First-principles data

According to DFT (PBE), cubic AgO$_{2}$ in Pa$\bar{3}$, cubic has a formation energy of 0.1 eV/atom.